DFT results

zinc(II) oxide, antimony on the zinc site, 1 × 10²⁰ cm⁻³ defects in the +2 charge state, 1 unpaired electron each, excluding scattering by free carriers | PBEsol (partly with r2SCAN force constants) + T-matrix and Boltzmann transport (remark: the same calculation in r2SCAN missed its lab check on dopants that give free carriers; leaves out scattering by the defect's spin or reorientation) | average phonon-defect scattering rate at 1.5 THz due to the mass difference only: 1.2 ns⁻¹ | average phonon-defect scattering rate at 2 THz due to the mass difference only: 6.9 ns⁻¹ | average phonon-defect scattering rate at 3 THz due to the mass difference only: 21 ns⁻¹ | average phonon-defect scattering rate at 4 THz due to the mass difference only: 15 ns⁻¹
β-gallia, chromium on the gallium site, octahedrally coordinated Ga site, +1 charge state, spin with 2 unpaired electrons, without carrier scattering, 1e20 cm⁻³ defects | PBEsol (partly with r2SCAN force constants) + T-matrix and Boltzmann transport (remark: the same calculation in r2SCAN missed its lab check on dopants that give free carriers; leaves out scattering by the defect's spin or reorientation; the change in the bonds probably reaches beyond the atoms calculated; the longest shear waves are probably too slow; sensitive to a small gap between the defect's levels) | average phonon-defect scattering rate at 1 THz due to the mass difference only: 0.0059 ns⁻¹
4H-silicon carbide, nickel on the silicon site, hexagonal Si position in the 4H lattice, charge q = -2, 2 unpaired e⁻, free-carrier scattering omitted, defects at 1E20/cm3 | PBEsol (partly with r2SCAN force constants) + T-matrix and Boltzmann transport (remark: the same calculation in r2SCAN missed its lab check on dopants that give free carriers; leaves out scattering by the defect's spin or reorientation; from a small supercell, whose images affect the defect strongly; the force constants are rough; sensitive to a small gap between the defect's levels) | average phonon-defect scattering rate at 2 THz due to the mass difference only: 0.11 ns⁻¹ | average phonon-defect scattering rate at 3 THz due to the mass difference only: 0.65 ns⁻¹ | average phonon-defect scattering rate at 4 THz due to the mass difference only: 2.8 ns⁻¹ | average phonon-defect scattering rate at 6 THz due to the mass difference only: 40 ns⁻¹ | average phonon-defect scattering rate at 8 THz due to the mass difference only: 90 ns⁻¹ | average phonon-defect scattering rate at 12 THz due to the mass difference only: 43 ns⁻¹
zinc-blende GaSb (space group F-43m), Cl on Sb's site, charge +2, no free-carrier scattering, 1e20 defects/cm³ | r2SCAN + T-matrix and Boltzmann transport (remark: this method missed its lab check on dopants that give free carriers; rough, as an atom is too loosely held to be harmonic) | average phonon-defect scattering rate at 0.5 THz due to the mass difference only: 0.027 ns⁻¹ | average phonon-defect scattering rate at 1 THz due to the mass difference only: 0.49 ns⁻¹ | average phonon-defect scattering rate at 1.5 THz due to the mass difference only: 4.8 ns⁻¹ | average phonon-defect scattering rate at 2 THz due to the mass difference only: 22 ns⁻¹ | average phonon-defect scattering rate at 3 THz due to the mass difference only: 11 ns⁻¹
zinc(II) selenide, phosphorus on the selenium site, charge state -1, free-carrier scattering neglected, defect concentration 1 × 10²⁰ cm⁻³ | r2SCAN + T-matrix and Boltzmann transport (remark: this method missed its lab check on dopants that give free carriers) | average phonon-defect scattering rate at 0.5 THz due to the mass difference only: 0.0091 ns⁻¹ | average phonon-defect scattering rate at 1 THz due to the mass difference only: 0.17 ns⁻¹ | average phonon-defect scattering rate at 1.5 THz due to the mass difference only: 1.0 ns⁻¹ | average phonon-defect scattering rate at 2 THz due to the mass difference only: 5.1 ns⁻¹ | average phonon-defect scattering rate at 3 THz due to the mass difference only: 13 ns⁻¹
rutile stannic oxide (space group P4₂/mnm), chromium on the tin site, charge state 0, 2 unpaired spins, defect concentration 1e20 cm⁻³ | HSE06 (partly with r2SCAN force constants) + T-matrix and Boltzmann transport (remark: the same calculation in r2SCAN missed its lab check; leaves out scattering by the defect's spin or reorientation) | average phonon-defect scattering rate at 1.5 THz due to the mass difference only: 0.23 ns⁻¹ | average phonon-defect scattering rate at 2 THz due to the mass difference only: 0.78 ns⁻¹ | average phonon-defect scattering rate at 3 THz due to the mass difference only: 4.8 ns⁻¹ | average phonon-defect scattering rate at 4 THz due to the mass difference only: 22 ns⁻¹ | average phonon-defect scattering rate at 6 THz due to the mass difference only: 45 ns⁻¹ | average phonon-defect scattering rate at 8 THz due to the mass difference only: 32 ns⁻¹
gallium(III) nitride, manganese on the gallium site, defect charge +2, spin moment 2 μB, concentration 1·10²⁰ cm⁻³, neglecting scattering by free electrons and holes | r2SCAN + T-matrix and Boltzmann transport (remark: this method missed its lab check on dopants that give free carriers; leaves out scattering by the defect's spin or reorientation; the change in the bonds probably reaches beyond the atoms calculated) | average phonon-defect scattering rate at 1 THz due to the mass difference only: 0.0020 ns⁻¹ | average phonon-defect scattering rate at 1.5 THz due to the mass difference only: 0.010 ns⁻¹ | average phonon-defect scattering rate at 2 THz due to the mass difference only: 0.034 ns⁻¹ | average phonon-defect scattering rate at 3 THz due to the mass difference only: 0.20 ns⁻¹ | average phonon-defect scattering rate at 4 THz due to the mass difference only: 0.96 ns⁻¹ | average phonon-defect scattering rate at 6 THz due to the mass difference only: 7.0 ns⁻¹
wurtzite beryllia, arsenic on the oxygen site, 1 × 10²⁰ cm⁻³ neutral defects, each with 1 unpaired spin | r2SCAN + T-matrix and Boltzmann transport (remark: this method missed its lab check; leaves out scattering by the defect's spin or reorientation) | average phonon-defect scattering rate at 3 THz due to the mass difference only: 3.2 ns⁻¹ | average phonon-defect scattering rate at 4 THz due to the mass difference only: 16 ns⁻¹ | average phonon-defect scattering rate at 6 THz due to the mass difference only: 280 ns⁻¹ | average phonon-defect scattering rate at 8 THz due to the mass difference only: 150 ns⁻¹ | average phonon-defect scattering rate at 12 THz due to the mass difference only: 54 ns⁻¹ | average phonon-defect scattering rate at 16 THz due to the mass difference only: 77 ns⁻¹